Calculations on an ordered monolayer of the sulfonic acid C12H26O3S (R-SO3H → RSO3* + H*, R = dodecyl, H* on a surface anion) on bare tetragonal SrTiO3(001), SrO-ended (2.2 molecules per nm², 2 per cell) with rev-vdW-DF2 (remark: not checked against measurements) yield a reaction energy per molecule relative to the uncoated surface and gas-phase molecules (negative = favorable) of -3.73 eV and an area-normalized reaction energy with respect to the uncoated substrate and the vapor (negative values favorable) of -8.2 eV/nm². Calculations on the reaction Si-CH3 + H2S → Si-SH + CH4 of one molecule with one Si-CH3 bond in a-SiC:H with 42 at.% H (modeled as Si40C44H60) (at one 1.87 Å bond picked for a low transition state, with the attacked Si bonded to 1 H and 3 C, and the leaving C to 3 H and 1 Si at angles of 107°, 112° and 114° to the bond) with r²SCAN+rVV10 (remark: this method missed its lab check on reaction energies; the glass is a bond-switching model) yield an E_products − E_reactants (free molecule and empty glass as reactants, byproduct removed to the gas phase) of -0.82 eV. With transition-state theory with Eckart tunneling on PW6B95-D3(BJ)//ωB97X-D3(BJ), we obtain for the protonolysis reaction In(CH3)3(g) + HBr(g) → In(CH3)2Br(g) + CH4(g) (remark: the same calculation in ωB97M-V missed its lab check on rates) a log₁₀ of the rate coefficient in cm³ molecule⁻¹ s⁻¹ at 100 °C in the high-pressure limit of -14.1, a log₁₀ of the rate coefficient in cm³ molecule⁻¹ s⁻¹ at 200 °C in the high-pressure limit of -13.9, a log₁₀ of the rate coefficient in cm³ molecule⁻¹ s⁻¹ at 300 °C in the high-pressure limit of -13.8 and a log₁₀ of the rate coefficient in cm³ molecule⁻¹ s⁻¹ at 400 °C in the high-pressure limit of -13.6. With PBEsol ΔSCF on HSE06 geometries, we obtain for a Si atom (bonded to 3 O at 1.61 to 1.72 Å; 1.4 Å from the defect's centre; 6.5 Å into the amorphous SiO2 from the other interface) at an O vacancy (charge 0; 5.9 Å into the amorphous SiO2 from the interface) in a stack of amorphous Al2O3 on amorphous SiO2 (remark: atoms' shifts narrowly missed their lab check; one small model of the interface; the frozen core made Si's shifts 12% too large in test molecules) a ΔEB(Si 2p) referenced to the average line position inside the a-SiO2 layer without the defect of -0.45 eV, an initial-state part of ΔEB(Si 2p) w.r.t. the mean EB of interior sites in amorphous SiO2 with the defect absent of 0.30 eV and a final-state shift ΔEFS(Si 2p) vs. the mean line inside a-SiO2 without the defect of -0.75 eV.